Simulation summary

mBEEF gives Ni6Au3Zn2Cu (space group C2/m) (remark: doubtful: it includes the strain energy of another functional's geometry) a mixing energy relative to Ni₂AuZn and Ni₂AuCu in the P4/mmm structure of 1.177 meV per atom.